Q: What does r²SCAN+rVV10 give for Pr2B4O8ICl (P1)?
A: The elastic shear modulus is 37 GPa and the elastic modulus (E) is 97 GPa.